Computed values

According to r²SCAN+U, Sr2YMoO6 double perovskite has an elastic stiffness C44 of 66.6 GPa, an elastic stiffness C55 of 68.8 GPa, an elastic stiffness C66 of 90.0 GPa, an elastic stiffness C15 of -0.8 GPa, an elastic stiffness C25 of 1.0 GPa and an elastic stiffness C35 of 5.2 GPa.
At the r2SCAN level, AgAu5Ga2 (Immm) shows an elastic stiffness C44 of 23.4 GPa, an elastic stiffness C55 of 17.2 GPa and an elastic stiffness C66 of 27.6 GPa.
At the r2SCAN level, HfTaAg (P4/nmm) shows an elastic stiffness C11 of 201 GPa, an elastic stiffness C12 of 113 GPa, an elastic stiffness C13 of 120 GPa, an elastic stiffness C33 of 195 GPa, an elastic stiffness C44 of 78.4 GPa and an elastic stiffness C66 of 79.2 GPa.
According to r2SCAN, Y2Ir2Ga (Immm) has an elastic stiffness C11 of 212 GPa, an elastic stiffness C12 of 111 GPa, an elastic stiffness C13 of 104 GPa, an elastic stiffness C22 of 243 GPa, an elastic stiffness C23 of 66.8 GPa and an elastic stiffness C33 of 189 GPa.